Calculated properties

Crystal  Space group  System  Method  Result
alpha-Sc  -  -  DFT-r2SCAN  density of states N(E) averaged over approximately EF ± 0.2 eV 1.917 states/eV per atom; mean Fermi velocity ⟨vF⟩ 2.366 10⁵ m/s
LuPd₂Sb  No. 225  -  DFT (LDA)  density of states N(E) averaged over approximately EF ± 0.2 eV 0.283 states/eV per atom; mean Fermi velocity ⟨vF⟩ 5.621 10⁵ m/s
WMoCSi  No. 156  -  DFT-PBE  density of states N(E) averaged over approximately EF ± 0.2 eV 0.350 states/eV per atom; mean Fermi velocity ⟨vF⟩ 4.254 10⁵ m/s
Pb₂ZnSe₂Te  No. 139  -  DFT-r2SCAN  density of states N(E) averaged over approximately EF ± 0.2 eV 0.086 states/eV per atom
khatyrkite (Al₂Cu)  -  6 GPa  RPBE  density of states N(E) averaged over approximately EF ± 0.2 eV 0.323 states/eV per atom
NiCuSn₂  No. 164  -  DFT-PBE  density of states N(E) averaged over approximately EF ± 0.2 eV 0.406 states/eV per atom; mean Fermi velocity ⟨vF⟩ 8.349 10⁵ m/s
L12 PdCu3  Pm-3m  -  DFT-PBEsol  density of states N(E) averaged over approximately EF ± 0.2 eV 0.366 states/eV per atom; G_VRH 58.26 GPa; E_VRH 157.4 GPa; elastic stiffness constant C11 217.6 GPa; elastic stiffness constant C12 154.9 GPa; elastic stiffness constant C44 88.07 GPa
NaAlSi  No. 129  -  LDA+SOC  density of states N(E) averaged over approximately EF ± 0.2 eV 0.142 states/eV per atom